| Formula | System | Theory | Remark | Result |
|---|---|---|---|---|
| (0001) face of beta-Si3N4 carrying 6.0 NH2 sites and 6.0 NH sites per nm² | loss peak (mostly the scissor of NH2 bonded to Si) in the infrared difference spectrum (after less before, reacting groups only, field normal to the surface, 20 cm-1 line width) of the step N-H* + SiMe2(NMe2)2 → N-SiMe2(NMe2)* + HNMe2, lateral cell size 1.5 nm² | r2SCAN+rVV10 | such values missed their lab check in r2SCAN+rVV10; the product may have lower forms | ν̃_harm 1530 1/cm |
| NH2-functionalized (101) face of α-cristobalite SiO2 (4.9 groups/nm²) | band of the rock of CH3 bonded to N (mixed with the rock of CH3 bonded to C; the lower in wavenumber of 2 such; 5 modes per cell) at the reacting site after the step N-H* + Hf(NEtMe)4 → N-Hf(NEtMe)3* + HNEtMe, lateral cell size 1.6 nm² | r2SCAN+rVV10 | such values missed their lab check in r2SCAN+rVV10; one of several forms of this termination; the product may have lower forms | harmonic vibrational frequency (intensity-weighted average) 1106 1/cm; harmonic wavenumber after deuteration (H → D) 869 1/cm |
| clean Si(111)-2×2 with adatoms | band of the Si-H stretch of SiH bonded to four Si (one mode per cell) at the reacting site after the step BH3(g) → BH2* + H* (at an adatom and the nearest rest atom (bare Si and bare Si)), lateral cell size 1.5 nm² | DFT (PBEsol) | the product may have lower forms | ν̃_harm 2058 1/cm |
| sapphire (alumina) | H in an interstitial position paired with Cl at the O position, charge 0, C1 symmetry, local vibrational mode: the highest of 3, an asymmetric Al-H-Al stretch | HSE06 at r2SCAN's lattice | rough, as the stretch pulls hard on its neighbours | harmonic wavenumber for a supercell of 80 lattice sites with single-k-point sampling 2498 1/cm |
| hydroxylated m-HfO2(-111) (2.3 terminal OH and 2.3 μ-OH per nm²) | band of the bend of CH bonded to two C (the 4th highest in wavenumber of 9 such; 2 modes per cell) at the reacting site after the step OH* + aniline → NHPh* + H2O, lateral cell size 1.3 nm² | r2SCAN+rVV10 | such values missed their lab check in r2SCAN+rVV10; the product may have lower forms | harmonic vibrational frequency (intensity-weighted average) 1189 1/cm |